Calculations on rhombohedral Sb$_8$Te$_3$ (R$\bar{3}$m, rhombohedral) with r2SCAN+D4 yield a net magnetization of 0.00 μ_B/atom.

With r2SCAN+rVV10, we obtain for tetragonal Sr$_2$TaO$_4$ (I4/mmm, tetragonal) a net magnetization of 0.00 μ_B/atom.

With r2SCAN, we obtain for tetragonal ordered ZnGe$_{0.5}$Si$_{0.5}$Sb$_2$ (I$\bar{4}$, tetragonal) a net magnetization of 0.00 μ_B/atom.

Calculations on Ac2Pt4Ge (P21/m) with r2SCAN yield a net magnetization of 0.00 μ_B/atom.

With r2SCAN+rVV10, we obtain for ScSn6Te8 (R-3) a net magnetization of 0.00 μ_B/atom.

Calculations on monoclinic HgCd$_2$Se$_3$ (Cc, monoclinic) with r2SCAN yield a net magnetization of 0.00 μ_B/atom.

Calculations on rhombohedral Sn$_3$Bi$_2$Sb$_6$ (R$\bar{3}$m, rhombohedral) with r2SCAN+rVV10 yield a net magnetization of 0.00 μ_B/atom.

With r2SCAN+rVV10, we obtain for rhombohedral ZnAl$_4$As$_4$Se (R3m, rhombohedral) a net magnetization of 0.00 μ_B/atom.

Calculations on tetragonal AgZn$_2$InPo$_4$ (I$\bar{4}$2m, tetragonal) with r2SCAN yield a net magnetization of 0.00 μ_B/atom.

Calculations on Pd2Pt8Zn (C2/m) with r2SCAN yield a net magnetization of 0.00 μ_B/atom.

With r2SCAN, we obtain for hexagonal MnAu$_{12}$Zn$_3$ (P$\bar{6}$m2, hexagonal) a net magnetization of 0.00 μ_B/atom.

With r2SCANh, we obtain for triclinic Ag$_8$Zn$_3$Sc$_4$VF$_{28}$ (P$\bar{1}$, triclinic) (remark: the magnetic order is undecided) a net magnetization of 0.07 μ_B/atom.

With r2SCAN+rVV10, we obtain for Cs2GaF5 (P4/mmm) a net magnetization of 0.00 μ_B/atom.

With r2SCAN+rVV10, we obtain for orthorhombic CsCd$_2$Cl$_5$ (Cmcm, orthorhombic) a net magnetization of 0.00 μ_B/atom.

With r2SCAN, we obtain for monoclinic Ag$_7$Mg(P$_2$O$_7$)$_4$ (C2, monoclinic) (remark: the magnetic order is undecided) a net magnetization of 0.02 μ_B/atom.

Calculations on defect stannite ZnGa2Se4 (I-42m) with r2SCAN yield a net magnetization of 0.00 μ_B/atom.

Calculations on tetragonal Ag$_2$MgGeTe$_4$ (I$\bar{4}$, tetragonal) with r2SCAN yield a net magnetization of 0.00 μ_B/atom.

Calculations on trigonal Ba$_2$TiVS$_6$ (P$\bar{3}$m1, trigonal) with r2SCAN (remark: the magnetic order is undecided) yield a net magnetization of 0.00 μ_B/atom.

Calculations on tetragonal Sc$_2$Ni$_2$In (P4/mbm, tetragonal) with PBEsol yield a net magnetization of 0.00 μ_B/atom.

With r2SCAN+rVV10, we obtain for monoclinic GeNbTe$_6$ (Pm, monoclinic) a net magnetization of 0.00 μ_B/atom.

With r2SCANh, we obtain for monoclinic La$_{11}$ScIn$_8$Ga$_{12}$O$_{48}$ (C2, monoclinic) a net magnetization of 0.00 μ_B/atom.

Calculations on monoclinic Cd$_7$In$_5$ (C2/m, monoclinic) with r2SCAN yield a net magnetization of 0.00 μ_B/atom.

Calculations on hexagonal Ta$_4$AlC$_3$ (P6$_3$/mmc, hexagonal) with r2SCAN yield a net magnetization of 0.00 μ_B/atom.

Calculations on hexagonal HfMn$_6$GaGe$_5$ (P$\bar{6}$m2, hexagonal) with r2SCAN yield a net magnetization of 0.00 μ_B/atom.

Calculations on Mo3MnB4 (Pmm2) with r2SCAN yield a net magnetization of 0.34 μ_B/atom.

Calculations on monoclinic HgSnS$_3$ (P2$_1$/m, monoclinic) with r2SCAN yield a net magnetization of 0.00 μ_B/atom.

With r2SCAN, we obtain for hexagonal Zr$_{36}$InGe$_{17}$N$_{18}$ (P$\bar{6}$m2, hexagonal) a net magnetization of 0.00 μ_B/atom.

With r2SCAN+rVV10, we obtain for Sm2SnI2 (R-3m) (remark: 4f moments left out) a net magnetization of 0.00 μ_B/atom.

Calculations on orthorhombic Mn$_3$Fe$_3$Cu$_2$ (Pmmm, orthorhombic) with r2SCAN (remark: the magnetic order is undecided) yield a net magnetization of 1.41 μ_B/atom.

With r2SCAN, we obtain for Rh2AuSn4 (C2/m) a net magnetization of 0.00 μ_B/atom.

Calculations on triclinic Cs$_3$SrCu$_4$(SO$_4$)$_8$ (P1, triclinic) with r2SCAN+U (remark: the magnetic order is undecided) yield a net magnetization of 0.06 μ_B/atom.

Calculations on monoclinic ordered MgSiAs$_{0.5}$P$_{1.5}$ (C2, monoclinic) with r2SCAN yield a net magnetization of 0.00 μ_B/atom.